Calculated properties

free-standing (111) slab of monoclinic (P21/c) ZrO2 with 6 cation layers, unpassivated, 49 Å² surface cell containing 2 Y_Zr and 1 oxygen vacancy, dopants mid-slab | PBEsol on r2SCAN+rVV10 geometries (remark: not checked against measurements) | solution energy (taking up bixbyite Y2O3 and giving off monoclinic ZrO2) 0.629 eV per Y | magnitude of the change on doping in the vacuum-level step 0.22 eV